Computed values

Task: estimate the TASK result for Zn on Al's site near the interface of amorphous Al2O3 on amorphous InGaZnO4 (2.0 Å into the amorphous Al2O3 from interface 2, at a site bonded to 4 O) (remark: one site in one model; a metastable level in HSE06; the glass itself may hold the carrier; the same calculation in HSE06 missed its lab check).
Answer: 0/-1 CTL referenced to the VBM of amorphous InGaZnO4 0.25 eV

Q: What does DFT-r2SCAN give for an O vacancy with added N near the interface of amorphous SiO2 on amorphous InGaZnO4 (0.3 Å into the amorphous SiO2 from interface 1) (remark: one site in one model; a metastable level in HSE06; the passivant doesn't stay bonded at the defect; the defect moves or rebonds away from this site; a nearby site is lower; a lower state of another sort isn't counted; includes a wider rearrangement of the stack; an unsure charge correction; its depth differs with its charge; the same calculation in HSE06 missed its lab check)?
A: The +5/+4 CTL referenced to the VBM of amorphous InGaZnO4 is 1.34 eV.